{"formula": "V4Pd4Ag3Au", "sg": "C2", "xc": "DFT-r2SCAN", "remark": "doubtful: it includes the strain energy of another functional's geometry", "enthalpy of formation [eV/atom]": -0.04}
{"formula": "ZrIBr2", "sg": "Cmcm", "xc": "rVV10", "remark": "doubtful: the cells may differ in a second way, such as a distortion that only some of them made, so their differences needn't come from the stated change", "density of electronic states g(E) within roughly 0.4 eV on either side of the Fermi level [states/eV per atom]": 0.648}